First-principles data

P2S5 [C2/c]
functional: HSE06+D3(BJ)
calculated maximum gap around the Fermi energy: 2.538 eV
calculated HOMO-LUMO gap: 2.538 eV